Within RPBE on r2SCAN geometries, Ni dissolved in cubic TaC (tantalum monocarbide) in Fm-3m (chemical-potential range limited by precipitation of the pure elements or by vacancies forming spontaneously, without other compounds as competing phases) (remark: the same calculation in r2SCAN missed its lab check) is found to have an activation energy for C-vacancy-mediated diffusion at equilibrium under Ta-rich conditions, referenced to the most stable site of 2.46 eV and a C-rich equilibrium activation enthalpy of diffusion via V_C, with its most stable site as the zero of energy of 3.15 eV.
Within HSE06 + Boltzmann transport with a constant mean free path, tetragonal Nb₅Si₃ (pentaniobium trisilicide) in I4/mcm (structure optimized with r2SCAN) (remark: the same calculation in r2SCAN missed its lab check) is found to have an apparent carrier density 1/(e·abs(⟨R_H⟩)) at 295 K of 1.20 ×10²² cm⁻³ and a Hall mobility μ_H at 295 K per nanometer of mean free path of 2.96 cm²/(V s).
Within transition-state theory on r2SCAN+rVV10, the etch step *ReCl + *Cl → ReCl2(g) (the Re is an adatom, and takes Cl from the terrace) on Re(0001) with a terrace Cl density of 3.8 per nm² (surface unit cell of 1.05 nm²) (remark: not checked against measurements; a higher saddle may lie on the way; the products lie above the transition state) is found to have a log10 of the barrier-crossing rate constant in s⁻¹ at 25 °C of 1.8, a log10 of the barrier-crossing rate constant in s⁻¹ at 250 °C of 6.6 and a log10 of the barrier-crossing rate constant in s⁻¹ at 600 °C of 9.1.
Va_Ga-Va_P in cubic gallium(III) phosphide (charge +2, spin 1, about Cs symmetry, nucleus: P with 4 Ga at 2.36 to 2.38 Å, 6.61 Å from the atom with the most spin, mean of 2 alike) was studied in hybrid DFT (HSE06) (remark: the isotropic part lacks core polarization), where its isotropic ³¹P hyperfine coupling constant equals 12.2 MHz and its dipolar ³¹P hyperfine coupling T (A∥ = A_iso + 2T) equals 8.33 MHz.
An In atom (bonded to 6 O at 2.10 to 2.59 Å) in a-In–Ga–Zn–O with cation ratio In:Ga:Zn = 10:1:1 (melt-quench model no. 2, without defects) was studied in DFT (r2SCAN) (remark: such values missed their lab check, which had only other elements; a learned potential made the glass), where its QCC C_Q for In-115 equals -244 MHz and its EFG asymmetry parameter η equals 0.30.
an isolated neutral O–Rh atom pair (lowest state found, classical two-body scattering using the repulsive portion of V(R), COM collision energy) was studied in scalar-relativistic r2SCAN (remark: not checked against measurements), where its σ_m at 100 eV equals 2.52 Å², its σ_m at 300 eV equals 1.56 Å², its σ_m at 1000 eV equals 0.816 Å² and its σ_m at 3000 eV equals 0.373 Å².
the gas-phase dissociative electron attachment e⁻ + Si(SiH3)F → SiF⁻ + SiH3 was studied in CCSD(T)//ωB97X-D3(BJ) (remark: not checked against measurements), where its thermodynamic energy threshold E_thr at 0 K equals 1.56 eV.
Within ωB97M-V//ωB97X-D3(BJ), gaseous WCp(NO) (name: (cyclopentadienyl)(nitrosyl)tungsten) (remark: a ground state's spin is unsure; spin-contaminated) is found to have a ground-state 2S + 1 value of 3.
Within ωB97M-V//ωB97X-D3(BJ), the gas-phase dissociation In(Me-amd)⁺ → In + Me-amd⁺ (rearranged) (Me-amd: N,N'-dimethylacetamidinato) (remark: not checked against measurements) is found to have a dissociation energy at 0 K of 4.39 eV.
Within B2GP-PLYP-D3(BJ)//ωB97X-D3(BJ), gaseous GaHMeCl (name: chlorohydrido(methyl)gallium) (remark: not checked against measurements) is found to have an adiabatic ionization energy of 9.75 eV, an adiabatic electron affinity (AEA) of 0.50 eV and a vertical detachment energy (VDE) of the anion of 1.52 eV.
Within ωB97M-V//ωB97X-D3(BJ), gaseous MgCl(OEt) (name: chloro(ethoxo)magnesium) is found to have an E(cation//cation) − E(cation//neutral) of -0.42 eV and an E(anion//anion) − E(anion//neutral) of -0.45 eV.
Within optB88-vdW//rev-vdW-DF2, the reaction Ni(EtCp)2* → Ni(EtCp)* + (EtCp)* on Ni/Si-terminated NiSi(111) (remark: the same calculation in rev-vdW-DF2 missed its lab check; only an estimate, as no saddle converged) is found to have a transition-state energy relative to the adsorbed reactant of 0.78 eV and an apparent activation barrier, referenced to the gas-phase reactant of -1.44 eV.
Within ωB97M-V//ωB97X-D3(BJ), the gas-phase dissociative electron attachment e⁻ + iPrCpH → iPrCp + H⁻ (parent molecule: 1-isopropylcyclopentadiene) (remark: not checked against measurements) is found to have a thermodynamic energy threshold E_thr at 0 K of 2.63 eV.
An O atom (bonded to 1 In, 2 Ga and 1 Zn; 2.69 Å from the defect) at an O vacancy holding two H (charge 0; as two H on metals; the missing O was bonded to 2 In and 1 Ga; nearest metals In at 2.0 Å, Ga at 2.0 Å, In at 2.9 Å, Ga at 3.6 Å and Ga at 3.9 Å) in amorphous InGaZnO4 was studied in HSE06 on r2SCAN geometries (remark: such values missed their lab check; a learned potential made the glass; includes a lasting rearrangement of the glass), where its electric quadrupole coupling constant C_Q of the O-17 nucleus equals -4.56 MHz.
An F atom (bonded to 2 Hf of the surface) of reacted WF6 (split into F5OW (with O from the slab, on Hf) and F (on Hf)) on clean (001) face of HfO₂ in the monoclinic phase (0.95 nm⁻² coverage) was studied in HSE06 ΔSCF on r2SCAN+rVV10 geometries (remark: not checked against measurements; the surface is metastable, as it has a lower form; other products may be lower), where its F 1s CLS vs. W-bonded F in gas-phase WF₆ equals -2.55 eV.
Within r2SCAN ΔSCF on HSE06+D3(BJ) geometries, an S atom (bonded to 1 O at 1.57 Å and 3 Mo at 2.36 to 2.38 Å; 1.6 Å from the defect's centre; 1.2 Å into the monolayer MoS2 from the interface) at an O dangling bond (backed by one Si) (charge +1; 0.3 Å into the amorphous SiO2 from the interface) in a stack of a-SiO₂ on monolayer MoS₂ (remark: atoms' shifts narrowly missed their lab check; one small model of the interface; atoms move off their sites) is found to have a core-level S 2p binding-energy shift (relative to the mean line inside the monolayer MoS2 without the defect) of 3.35 eV.
The initial uptake of bis(tert-butylimido)bis(dimethylamido)molybdenum after the inhibitor aniline (100 Pa; a layer with a one-molecule gap in each cell wherever it stays) on bare Mo(110) against amorphous Si₃N₄ having 4.3 NH₂ and 4.3 NH sites per nm² (partial pressure of the precursor: 10 Pa) was studied in transition-state theory on rev-vdW-DF2//r2SCAN+rVV10 (no better than guessing on published processes) (remark: this method missed its lab check on sticking probabilities; first steps on ideal surfaces, not a film's selectivity; one patch of a glass that a learned potential made; the limits are for a further step that takes 1 s or no time; the slab has a lower form; this approach missed its lab check on selectivity; uptake on Mo(110) is rough), where its lower bound on log10 of the ratio of uptake rates, Mo(110) to Si₃N₄, at 150 °C equals 1.9, its lower bound on log10 of the ratio of uptake rates, Mo(110) to Si₃N₄, at 250 °C equals -1.2, its lower bound on log10 of the ratio of uptake rates, Mo(110) to Si₃N₄, at 350 °C equals -3.3, its upper limit of the log10 uptake-rate ratio Mo(110)/Si₃N₄ at 150 °C equals 4.6, its upper limit of the log10 uptake-rate ratio Mo(110)/Si₃N₄ at 250 °C equals 3.5 and its upper limit of the log10 uptake-rate ratio Mo(110)/Si₃N₄ at 350 °C equals 2.8.
Within harmonic transition-state theory on rev-vdW-DF2, the reaction Ru(chd)* → Ru* + chd* on Ru(0001) precovered with 1.9 C6H6 per nm² (1.59 nm² cell, chd: 1,3-cyclohexadiene) (remark: this method missed its lab check on clean surfaces' barriers; the saddle is mainly another motion than the bond's breaking) is found to have a log10(k_1/s⁻¹), forward step, T = 200 °C of -12.3, a log10(k_1/s⁻¹), forward step, T = 300 °C of -8.1, a log10(k_1/s⁻¹), forward step, T = 400 °C of -5.1 and a log10 of the backward rate constant in site⁻¹ s⁻¹ at 300 °C and unit coverages of -4.2.
A surface Zr atom (bonded to 7 O, and to O of the adsorbate; 1.5 Å below the adsorbate-free surface's top heavy atom) beside reacted H2O2 (split into HO2 (on Zr) and H (on O)) on bare monoclinic ZrO2(-111) (coverage 0.75 per nm²) was studied in r2SCAN+rVV10 (remark: other products may be lower), where its minimum Zr–O bond length equals 2.06 Å, its Zr-O bond length (max) equals 2.30 Å and its surface–adsorbate Zr–O bond length equals 2.60 Å.
Within r2SCAN molecular dynamics, the recoil ejection of Al from the surface of bare NiAl(110) (kick along the outward normal to the Al atom, which has 6 Al-Ni and 4 Al-Al bonds to the surface and is outermost, 0.92 nm² cell at 0 K, one trajectory after a recoil of 6.623 eV) is found to have a perpendicular kinetic energy E_⊥ of Al at 72.89 fs of 1.40 eV and a perpendicular kinetic energy E_⊥ of Al at 87.97 fs of 1.05 eV.
Within r2SCAN+rVV10, the removal of one surface atom as GeO(g) on H-terminated Si₀.₅Ge₀.₅(100)-(2×1) (one H per dimer atom) after adsorption of 1.6 O atoms/nm² (surface unit cell of 1.23 nm²) (remark: not checked against measurements; a rebuilt layer, which a real surface needn't reach; an upper bound; one random arrangement of the alloy) is found to have a removal energy of the most easily removed site found, with surface species providing any ligands of 5.27 eV.
rutile TiO2 with 1 Zr for Ti in 8 formula units ((101) film clamped to the lattice of SnO2, space group P1, the ideal rutile cell's axes, single domain at 0 K and fixed strain) was studied in r2SCAN+rVV10 with PBEsol's Born charges and ε∞ (remark: this method missed its lab check; for one orientation of the dopants; the cell is polar, so this may be a frozen ferroelectric's response; undoped rutile TiO2 comes out much too soft), where its lowest principal static dielectric constant equals 70.7, its intermediate principal static dielectric constant equals 175 and its largest principal zero-frequency dielectric constant equals 198.
The reaction Si-H + HF → Si-F + H2 of one molecule with one Si-H bond in hydrogenated amorphous silicon, with 10% H (modelled as H12Si108) (mean over 3 typical bonds) was studied in rev-vdW-DF2 on r2SCAN+rVV10 geometries (remark: the same calculation in r2SCAN+rVV10 missed its lab check on reaction energies; a learned potential made the glass; some cells of the glass have a lower form), where its energy of reaction (referenced to the free gas and pristine glass, with the byproduct desorbed to the gas phase, negative when favorable) equals -0.92 eV.
A free-standing (110) slab, 0.22 nm thick, of cubic W (tungsten) in Im-3m (1 ML thick) was studied in DFT (r2SCAN), where its density of states at the Fermi level equals 1.60 states/(eV atom).
Within RPBE ΔSCF on r2SCAN+rVV10 geometries, a Cl atom (bonded to Mo, and to 2 Cu of the surface) of intact adsorbed MoO2Cl2 on pristine copper (111) substrate (1.14 nm⁻² coverage) (remark: not checked against measurements; partly dissociated, with a bond stretched by over 18%; at best metastable, as a reacted form is lower) is found to have a BE(Cl 2p3/2) + Φ(adsorbate-free surface) − BE(Cl 2p3/2, Cl bonded to Mo in MoO₂Cl₂ gas) of -3.58 eV.
Within rev-vdW-DF2, inward diffusion of Cl at the Al-terminated θ-CuAl2(001) surface (1.4 Cl atoms/nm², from its most stable site up to 2.15 Å deep to that 2.15 to 4.3 Å deep) (remark: not checked against measurements) is found to have an overall energy barrier without zero-point correction of 0.66 eV, a change in the energy barrier on including zero-point energy of -0.01 eV and a frequency prefactor evaluated at 300 °C of 3.9e+12 s⁻¹.
Within DFT (r2SCAN), C_Hf in triclinic ordered Hf₀.₅Zr₀.₅O₂ in P-1 (alloy with ordered site occupancies) (remark: this charge state isn't settled) is found to have a Bader charge on C for defect charge state q = +4 of 2.34 e, a Bader charge on C for defect charge state q = +3 of 2.37 e and a Bader charge on C for defect charge state q = +1 of 2.36 e.
the reaction CH3CH2CH2* → CH3CH2CH* + H* on Ir(211) was studied in rev-vdW-DF2 (remark: not checked against measurements), where its reaction energy for separately adsorbed reactants and products equals -0.51 eV.
Within DD-r2SCAN, Mg_Ga in monoclinic gallium(III) oxide (ground-state configuration in each charge state) (remark: the supercell may bias an open shell's anisotropy; not checked against measurements) is found to have a formation energy shift per percent of tensile biaxial (001) strain, q = +1, at E_F = E_V of -127 meV/% and a ∂E_form/∂ε for [100] uniaxial loading with free lateral relaxation, tensile strain positive, charge +1, Fermi energy at the VBM of -44 meV/%.
A surface N atom (bonded to 2 H, and to O of the adsorbate; accepting an H bond from N; 0.6 Å above the adsorbate-free surface's top heavy atom) beside reacted atomic O (turned into H2NO (with NH2 from the slab, on Si)) on β-Si₃N₄(0001) surface with 6.0 NH₂ and 6.0 NH groups per nm² (0.67 nm⁻² coverage) was studied in HSE06 ΔSCF on r2SCAN+rVV10 geometries (remark: its lab check passed, but had no case like this; other products may be lower; less sure, as electrons probably drifted into a level that the hole pulls down), where its nitrogen 1s ionisation energy referred to the adsorbate-free surface's vacuum level after calibration against a single measured line equals 404.77 eV and its XPS chemical shift of N 1s from the substrate component equals 4.33 eV.
Within DD-RSH-CAM, Hᵢ in beta-molybdenum disilicide in P6₂22 (remark: this method missed its lab check) is found to have a q_max (stable charge states) of 1 e and a lowest stable defect charge state of 0.00 e.
The reaction O-H* + Mo(NMe2)4 → O-Mo(NMe2)3* + HNMe2 (Mo(NMe2)4 = tetrakis(dimethylamido)molybdenum) at a full inhibitor layer of aniline (bound by aniline + OH* → C6H6N* + H2O; 4.5 per nm²) on amorphous Al₂O₃ surface with an OH density of 7.2 nm⁻² (lateral cell area 1.11 nm², under 10 Pa of gas) was studied in transition-state theory on optB88-vdW//r2SCAN+rVV10 (remark: not checked against measurements; from a constrained structure, not a true saddle; its electronic state is in doubt; one patch of a glass that a learned potential made; other bonds change too; the final products' energy is unknown; the slab has a lower form; with estimated vibrations), where its base-10 logarithm of the per-site net rate in s⁻¹ at 150 °C, assuming no competing reactions equals -131.1, its base-10 logarithm of the per-site net rate in s⁻¹ at 250 °C, assuming no competing reactions equals -107.0 and its base-10 logarithm of the per-site net rate in s⁻¹ at 350 °C, assuming no competing reactions equals -90.7.